{"compound": "zinc-blende gallium mononitride", "space_group": "F-43m", "observed": "band gap = 3.3 eV (zincblende, 0 K, direct)", "method": "PBE+rVV10L", "calculated Eg [eV]": 1.6}